LuTaO4 [I4_1md, tetragonal]; HSE06, of the electrons alone, at long wavelengths; double refraction: 0.062; n: 2.045
Ta5W4B2 [Cmmm, orthorhombic], spin-orbit: if heavy; the bands' velocities (r2SCAN, with PBEsol's spin-orbit correction); plasma frequency (r2SCAN, with any SOC correction): 5.30 eV
Li3PtGe2 [I4_1/amd, tetragonal]; linear response in PBEsol; electron-phonon coupling constant λ: 0.48
Rb2LiYCl6 [Fm-3m, cubic]; r2SCAN+rVV10; formation energy: -2.48 eV atom⁻¹
karelianite (V2O3), double counting: following, bands: r2scan, kelvin: 600, wavelength: 633; r2SCAN+DMFT at 600 K with no U on the anions; band gap in the paramagnetic state (DMFT optics): 0.0 eV; light transmittance τv (10 nm film, DMFT): 71 % [measured: V2O3 (phase not stated): band gap 0.6 eV (approximate, insulating phase below about 150 K)]
2H-AlP; r2SCAN+rVV10; bulk modulus K: 92 GPa [measured: AlP (F-43m): bulk modulus 95 GPa]
Li3Ti2O5 [Immm, orthorhombic]; r2SCAN+U; elastic shear modulus: 110 GPa; E: 265 GPa
LiC6 [P63/mmc]; r²SCAN; atomic volume: 8.4 Å³/atom
langbeinite K2Mg2(SO4)3; HSE (remark: without LO-TO splitting); highest phonon wavenumber at q = 0 (without LO–TO splitting): 1275 cm⁻¹
Ge4Mo3N9 [R3m]; r2SCAN, from the optical spectrum; intraband plasma energy ħω_p: 2.24 eV
Pd6O3BrCl5 [I-4m2, tetragonal]; r2SCAN with the gap of HSE06, with independent particles; 193 nm k value of the film: 1.18; refractive index n of the film at 193 nm: 2.18
Tl2CoMnO6 [P21/c]; r2SCAN+U; elastic shear modulus: 68 GPa; E: 181 GPa
beta-MnS [F-43m, cubic]; r²SCAN; formation energy: -1.12 eV atom⁻¹ [measured: formation enthalpy -47.6 kcal/mol (β, sphalerite, 298 K)]
PtGeS [Pca2_1, orthorhombic]; HSE; atomic volume: 16.9 Å³/atom
Rb4Bi3SbF16(011) [P1, triclinic]; GGA-PBEsol; surface energy σ: 0.24 J m-2
ScWC2 [R-3m, rhombohedral]; G₀W₀@r2SCAN; inelastic lifetime τ of 2 eV electrons in the G0W0 approximation: 7.5 fs; hot-electron inelastic mean free path at 2 eV calculated with G0W0: 2.6 nm; hot-electron inelastic mean free path at 5 eV calculated with G0W0: 1.3 nm; hot-hole lifetime at 2 eV (G0W0): 9.4 fs; hole λ_inel (2 eV, G₀W₀): 5.2 nm